DFT results

Task: estimate the PBEsol+SOC result for HfTi2N3 (space group Immm).
Answer: relative increase in electrical resistivity with temperature at 300 K 0.42 % per K, volume resistivity at 77 K 1.7 μΩ-cm, electrical resistivity ρ at 300 K of a 8 nm wire oriented along the most favourable of the three axes 22 μΩ-cm, 300 K current-weighted mean free path of conduction electrons 4.1 nm, Drude relaxation time at 300 K 5.3 fs and κe (Wiedemann–Franz, 300 K) 40 W/mK

Task: estimate the r2SCAN meta-GGA result for Sc4PdPt2Zn (space group R-3m).
Answer: relative increase in electrical resistivity with temperature at 300 K 0.35 % per K, volume resistivity at 77 K 5.8 μΩ-cm, electrical resistivity ρ at 300 K of a 8 nm wire oriented along the most favourable of the three axes 40 μΩ-cm, 300 K current-weighted mean free path of conduction electrons 4.6 nm, Drude relaxation time at 300 K 7.8 fs and κe (Wiedemann–Franz, 300 K) 27 W/mK

Task: estimate the r2SCAN meta-GGA result for C15 YIr2.
Answer: relative increase in electrical resistivity with temperature at 300 K 0.35 % per K, volume resistivity at 77 K 14 μΩ-cm, electrical resistivity ρ at 300 K of a 8 nm wire oriented along the most favourable of the three axes 110 μΩ-cm, 300 K current-weighted mean free path of conduction electrons 3.7 nm, Drude relaxation time at 300 K 10 fs and κe (Wiedemann–Franz, 300 K) 10 W/mK

Q: What does r2SCAN meta-GGA give for CaPd2P2 (space group I4/mmm)?
A: The relative increase in electrical resistivity with temperature at 300 K is 0.36 % per K, the volume resistivity at 77 K is 3.5 μΩ-cm, the electrical resistivity ρ at 300 K of a 8 nm wire oriented along the most favourable of the three axes is 20 μΩ-cm, the 300 K current-weighted mean free path of conduction electrons is 7.2 nm, the Drude relaxation time at 300 K is 9.4 fs and the κe (Wiedemann–Franz, 300 K) is 36 W/mK.

Task: estimate the r2SCAN meta-GGA result for Pd6ScO8 (space group Fm-3m).
Answer: relative increase in electrical resistivity with temperature at 300 K 0.38 % per K, volume resistivity at 77 K 12 μΩ-cm, electrical resistivity ρ at 300 K of a 8 nm wire oriented along the most favourable of the three axes 120 μΩ-cm, 300 K current-weighted mean free path of conduction electrons 5.4 nm, Drude relaxation time at 300 K 30 fs and κe (Wiedemann–Franz, 300 K) 10 W/mK

Q: What does PBEsol+SOC give for PdAu2Zn2 (space group R-3m)?
A: The relative increase in electrical resistivity with temperature at 300 K is 0.34 % per K, the volume resistivity at 77 K is 1.9 μΩ-cm, the electrical resistivity ρ at 300 K of a 8 nm wire oriented along the most favourable of the three axes is 19 μΩ-cm, the 300 K current-weighted mean free path of conduction electrons is 15 nm, the Drude relaxation time at 300 K is 13 fs and the κe (Wiedemann–Franz, 300 K) is 85 W/mK.

Q: What does r2SCAN meta-GGA give for Co2Al2Ge (space group P-3m1)?
A: The relative increase in electrical resistivity with temperature at 300 K is 0.39 % per K, the volume resistivity at 77 K is 1.2 μΩ-cm, the electrical resistivity ρ at 300 K of a 8 nm wire oriented along the most favourable of the three axes is 19 μΩ-cm, the 300 K current-weighted mean free path of conduction electrons is 10 nm, the Drude relaxation time at 300 K is 18 fs and the κe (Wiedemann–Franz, 300 K) is 64 W/mK.

Task: estimate the r2SCAN meta-GGA result for Rh3Te8 (space group R-3).
Answer: relative increase in electrical resistivity with temperature at 300 K 0.35 % per K, volume resistivity at 77 K 11 μΩ-cm, electrical resistivity ρ at 300 K of a 8 nm wire oriented along the most favourable of the three axes 76 μΩ-cm, 300 K current-weighted mean free path of conduction electrons 9.7 nm, Drude relaxation time at 300 K 15 fs and κe (Wiedemann–Franz, 300 K) 12 W/mK

Q: What does r2SCAN meta-GGA give for Ag4Zn5 (space group I4/mmm)?
A: The relative increase in electrical resistivity with temperature at 300 K is 0.35 % per K, the volume resistivity at 77 K is 1.1 μΩ-cm, the electrical resistivity ρ at 300 K of a 8 nm wire oriented along the most favourable of the three axes is 15 μΩ-cm, the 300 K current-weighted mean free path of conduction electrons is 16 nm, the Drude relaxation time at 300 K is 11 fs and the κe (Wiedemann–Franz, 300 K) is 130 W/mK.

Q: What does r2SCAN meta-GGA give for Pt5TlSi (space group P4/mmm)?
A: The relative increase in electrical resistivity with temperature at 300 K is 0.35 % per K, the volume resistivity at 77 K is 3.8 μΩ-cm, the electrical resistivity ρ at 300 K of a 8 nm wire oriented along the most favourable of the three axes is 31 μΩ-cm, the 300 K current-weighted mean free path of conduction electrons is 9.1 nm, the Drude relaxation time at 300 K is 13 fs and the κe (Wiedemann–Franz, 300 K) is 41 W/mK.

Q: What does r2SCAN meta-GGA give for Rh2Si (space group Pnma)?
A: The relative increase in electrical resistivity with temperature at 300 K is 0.37 % per K, the volume resistivity at 77 K is 7.9 μΩ-cm, the electrical resistivity ρ at 300 K of a 8 nm wire oriented along the most favourable of the three axes is 53 μΩ-cm, the 300 K current-weighted mean free path of conduction electrons is 3.1 nm, the Drude relaxation time at 300 K is 9.4 fs and the κe (Wiedemann–Franz, 300 K) is 14 W/mK.

Task: estimate the r2SCAN meta-GGA result for HoCu4Ag (space group F-43m).
Answer: relative increase in electrical resistivity with temperature at 300 K 0.36 % per K, volume resistivity at 77 K 4.7 μΩ-cm, electrical resistivity ρ at 300 K of a 8 nm wire oriented along the most favourable of the three axes 48 μΩ-cm, 300 K current-weighted mean free path of conduction electrons 7.1 nm, Drude relaxation time at 300 K 14 fs and κe (Wiedemann–Franz, 300 K) 27 W/mK

Q: What does r2SCAN meta-GGA give for CaSc2Pd3 (space group P4/mmm)?
A: The relative increase in electrical resistivity with temperature at 300 K is 0.35 % per K, the volume resistivity at 77 K is 2.0 μΩ-cm, the electrical resistivity ρ at 300 K of a 8 nm wire oriented along the most favourable of the three axes is 15 μΩ-cm, the 300 K current-weighted mean free path of conduction electrons is 11 nm, the Drude relaxation time at 300 K is 15 fs and the κe (Wiedemann–Franz, 300 K) is 70 W/mK.

Q: What does r2SCAN meta-GGA give for half-Heusler MgAuSn (space group F-43m)?
A: The relative increase in electrical resistivity with temperature at 300 K is 0.35 % per K, the volume resistivity at 77 K is 1.3 μΩ-cm, the electrical resistivity ρ at 300 K of a 8 nm wire oriented along the most favourable of the three axes is 20 μΩ-cm, the 300 K current-weighted mean free path of conduction electrons is 17 nm, the Drude relaxation time at 300 K is 14 fs and the κe (Wiedemann–Franz, 300 K) is 99 W/mK.

Task: estimate the r2SCAN meta-GGA result for ScGeSe (space group P4/nmm).
Answer: relative increase in electrical resistivity with temperature at 300 K 0.36 % per K, volume resistivity at 77 K 3.9 μΩ-cm, electrical resistivity ρ at 300 K of a 8 nm wire oriented along the most favourable of the three axes 32 μΩ-cm, 300 K current-weighted mean free path of conduction electrons 6.7 nm, Drude relaxation time at 300 K 6.9 fs and κe (Wiedemann–Franz, 300 K) 30 W/mK

Task: estimate the r2SCAN meta-GGA result for YB (space group Cmcm).
Answer: relative increase in electrical resistivity with temperature at 300 K 0.42 % per K, volume resistivity at 77 K 2.7 μΩ-cm, electrical resistivity ρ at 300 K of a 8 nm wire oriented along the most favourable of the three axes 19 μΩ-cm, 300 K current-weighted mean free path of conduction electrons 6.0 nm, Drude relaxation time at 300 K 11 fs and κe (Wiedemann–Franz, 300 K) 33 W/mK

Q: What does r2SCAN meta-GGA give for antiperovskite Ni3CdN?
A: The relative increase in electrical resistivity with temperature at 300 K is 0.37 % per K, the volume resistivity at 77 K is 6.7 μΩ-cm, the electrical resistivity ρ at 300 K of a 8 nm wire oriented along the most favourable of the three axes is 61 μΩ-cm, the 300 K current-weighted mean free path of conduction electrons is 6.7 nm, the Drude relaxation time at 300 K is 9.9 fs and the κe (Wiedemann–Franz, 300 K) is 18 W/mK.

Q: What does PBEsol+SOC give for TaW3 (space group P2/m)?
A: The relative increase in electrical resistivity with temperature at 300 K is 0.37 % per K, the volume resistivity at 77 K is 0.62 μΩ-cm, the electrical resistivity ρ at 300 K of a 8 nm wire oriented along the most favourable of the three axes is 12 μΩ-cm, the 300 K current-weighted mean free path of conduction electrons is 27 nm, the Drude relaxation time at 300 K is 27 fs and the κe (Wiedemann–Franz, 300 K) is 160 W/mK.

Task: estimate the PBEsol+SOC result for CaPtSi (space group P213).
Answer: relative increase in electrical resistivity with temperature at 300 K 0.37 % per K, volume resistivity at 77 K 5.7 μΩ-cm, electrical resistivity ρ at 300 K of a 8 nm wire oriented along the most favourable of the three axes 63 μΩ-cm, 300 K current-weighted mean free path of conduction electrons 12 nm, Drude relaxation time at 300 K 21 fs and κe (Wiedemann–Franz, 300 K) 22 W/mK

Q: What does r2SCAN meta-GGA give for Y3Zn11 (space group Immm)?
A: The relative increase in electrical resistivity with temperature at 300 K is 0.35 % per K, the volume resistivity at 77 K is 5.8 μΩ-cm, the electrical resistivity ρ at 300 K of a 8 nm wire oriented along the most favourable of the three axes is 31 μΩ-cm, the 300 K current-weighted mean free path of conduction electrons is 5.6 nm, the Drude relaxation time at 300 K is 8.8 fs and the κe (Wiedemann–Franz, 300 K) is 24 W/mK.

Task: estimate the r2SCAN meta-GGA result for Ta3CoAl2C (space group Fd-3m).
Answer: relative increase in electrical resistivity with temperature at 300 K 0.39 % per K, volume resistivity at 77 K 8.7 μΩ-cm, electrical resistivity ρ at 300 K of a 8 nm wire oriented along the most favourable of the three axes 81 μΩ-cm, 300 K current-weighted mean free path of conduction electrons 5.2 nm, Drude relaxation time at 300 K 15 fs and κe (Wiedemann–Franz, 300 K) 12 W/mK

Task: estimate the r2SCAN meta-GGA result for ZrPd2Si2 (space group I4/mmm).
Answer: relative increase in electrical resistivity with temperature at 300 K 0.36 % per K, volume resistivity at 77 K 3.8 μΩ-cm, electrical resistivity ρ at 300 K of a 8 nm wire oriented along the most favourable of the three axes 23 μΩ-cm, 300 K current-weighted mean free path of conduction electrons 5.7 nm, Drude relaxation time at 300 K 7.7 fs and κe (Wiedemann–Franz, 300 K) 35 W/mK

Task: estimate the r2SCAN meta-GGA result for Y3Mg3PdCu2 (space group P-62m).
Answer: relative increase in electrical resistivity with temperature at 300 K 0.35 % per K, volume resistivity at 77 K 9.5 μΩ-cm, electrical resistivity ρ at 300 K of a 8 nm wire oriented along the most favourable of the three axes 39 μΩ-cm, 300 K current-weighted mean free path of conduction electrons 3.5 nm, Drude relaxation time at 300 K 7.3 fs and κe (Wiedemann–Franz, 300 K) 15 W/mK

Q: What does PBEsol+SOC give for TiAl3-type HfGa3?
A: The relative increase in electrical resistivity with temperature at 300 K is 0.36 % per K, the volume resistivity at 77 K is 2.0 μΩ-cm, the electrical resistivity ρ at 300 K of a 8 nm wire oriented along the most favourable of the three axes is 29 μΩ-cm, the 300 K current-weighted mean free path of conduction electrons is 14 nm, the Drude relaxation time at 300 K is 15 fs and the κe (Wiedemann–Franz, 300 K) is 64 W/mK.

Q: What does r2SCAN meta-GGA give for Zr3NiO (space group Cmcm)?
A: The relative increase in electrical resistivity with temperature at 300 K is 0.36 % per K, the volume resistivity at 77 K is 11 μΩ-cm, the electrical resistivity ρ at 300 K of a 8 nm wire oriented along the most favourable of the three axes is 62 μΩ-cm, the 300 K current-weighted mean free path of conduction electrons is 2.7 nm, the Drude relaxation time at 300 K is 6.6 fs and the κe (Wiedemann–Franz, 300 K) is 11 W/mK.

Task: estimate the r2SCAN meta-GGA result for GeSbTe3 (space group R3m).
Answer: relative increase in electrical resistivity with temperature at 300 K 0.34 % per K, volume resistivity at 77 K 12 μΩ-cm, electrical resistivity ρ at 300 K of a 8 nm wire oriented along the most favourable of the three axes 63 μΩ-cm, 300 K current-weighted mean free path of conduction electrons 4.8 nm, Drude relaxation time at 300 K 7.2 fs and κe (Wiedemann–Franz, 300 K) 14 W/mK

Task: estimate the r2SCAN meta-GGA result for Ta8Rh (space group I4/mmm).
Answer: relative increase in electrical resistivity with temperature at 300 K 0.35 % per K, volume resistivity at 77 K 4.2 μΩ-cm, electrical resistivity ρ at 300 K of a 8 nm wire oriented along the most favourable of the three axes 20 μΩ-cm, 300 K current-weighted mean free path of conduction electrons 4.7 nm, Drude relaxation time at 300 K 7.8 fs and κe (Wiedemann–Franz, 300 K) 31 W/mK

Task: estimate the r2SCAN meta-GGA result for CoAl6Ge2 (space group P-62m).
Answer: relative increase in electrical resistivity with temperature at 300 K 0.37 % per K, volume resistivity at 77 K 2.2 μΩ-cm, electrical resistivity ρ at 300 K of a 8 nm wire oriented along the most favourable of the three axes 18 μΩ-cm, 300 K current-weighted mean free path of conduction electrons 14 nm, Drude relaxation time at 300 K 14 fs and κe (Wiedemann–Franz, 300 K) 51 W/mK

Task: estimate the PBEsol+SOC result for Hf6Al2N (space group Fm-3m).
Answer: relative increase in electrical resistivity with temperature at 300 K 0.36 % per K, volume resistivity at 77 K 38 μΩ-cm, electrical resistivity ρ at 300 K of a 8 nm wire oriented along the most favourable of the three axes 230 μΩ-cm, 300 K current-weighted mean free path of conduction electrons 1.4 nm, Drude relaxation time at 300 K 5.2 fs and κe (Wiedemann–Franz, 300 K) 3.6 W/mK

Task: estimate the r2SCAN meta-GGA result for LaNiC2 (space group Amm2).
Answer: relative increase in electrical resistivity with temperature at 300 K 0.42 % per K, volume resistivity at 77 K 8.3 μΩ-cm, electrical resistivity ρ at 300 K of a 8 nm wire oriented along the most favourable of the three axes 72 μΩ-cm, 300 K current-weighted mean free path of conduction electrons 2.4 nm, Drude relaxation time at 300 K 6.2 fs and κe (Wiedemann–Franz, 300 K) 9.2 W/mK

Task: estimate the r2SCAN meta-GGA result for Nd5Ir2 (space group C2/c).
Answer: relative increase in electrical resistivity with temperature at 300 K 0.34 % per K, volume resistivity at 77 K 48 μΩ-cm, electrical resistivity ρ at 300 K of a 8 nm wire oriented along the most favourable of the three axes 220 μΩ-cm, 300 K current-weighted mean free path of conduction electrons 1.4 nm, Drude relaxation time at 300 K 5.1 fs and κe (Wiedemann–Franz, 300 K) 3.5 W/mK

Task: estimate the r2SCAN meta-GGA result for NbCuSi2 (space group P4/nmm).
Answer: relative increase in electrical resistivity with temperature at 300 K 0.43 % per K, volume resistivity at 77 K 2.1 μΩ-cm, electrical resistivity ρ at 300 K of a 8 nm wire oriented along the most favourable of the three axes 61 μΩ-cm, 300 K current-weighted mean free path of conduction electrons 18 nm, Drude relaxation time at 300 K 35 fs and κe (Wiedemann–Franz, 300 K) 27 W/mK